{"compound": "zinc-blende gallium(III) arsenide", "space_group": "F-43m, #216", "system": "tellurium–arsenic complex (Te_As–As_Ga), charge 0, spin 1/2, about C3v symmetry, nucleus: As with 4 Ga at 2.45 to 2.46 Å, 6.15 Å from the atom with the most spin, mean of 6 alike", "method": "r²SCAN on HSE06 geometries", "remark": "rough, as it's sensitive to the k-mesh", "eQV_zz/h at the ⁷⁵As nucleus [MHz]": 5.85}
{"compound": "carbon (C)", "space_group": "Fd-3m, #227", "system": "beryllium–arsenic complex (Be_C–As_C), charge 0, spin 1/2, about C3v symmetry, nucleus: As with 3 C at 1.80 Å and 1 Be at 1.89 Å, part of the defect and with the most spin", "method": "PBEsol on HSE06 geometries", "eQV_zz/h at the ⁷⁵As nucleus [MHz]": -77.5, "site spin magnetisation (Voronoi-cell integration) [electrons]": 0.199}